| Compound | Symmetry | System | Theory | Result |
|---|---|---|---|---|
| Sb3AsN4O4 | No. 1 | - | HSE06 | orientationally averaged effective hole mass (harmonic average) 2.332 mₑ |
| Tl2HgSe2 | No. 55 | - | r²SCAN | orientationally averaged effective hole mass (harmonic average) 1.512 mₑ; Voigt–Reuss–Hill shear modulus 4.52 GPa; Young's modulus E in the Hill approximation 12.39 GPa; Voigt-Reuss-Hill Poisson ratio ν_VRH 0.372; longitudinal sound velocity v_l (polycrystalline) 1.655 km/s; aggregate shear-wave velocity V_S 0.747 km/s |
| AlPS4 | No. 12 | ultrathin sheet, N = 2 layers | BLYP+D3 | orientationally averaged effective hole mass (harmonic average) 1.064 mₑ |
| Ga3SeS2 | No. 8 | ultrathin sheet, N = 2 layers | rVV10 | orientationally averaged effective hole mass (harmonic average) 3.019 mₑ |